Simulation summary

r2SCAN+U, at the excited state's structure gives Al1 N3 Si1 Sr1 (P21) a depth of Ce³⁺'s 5d level below the conduction band of 1.69 eV.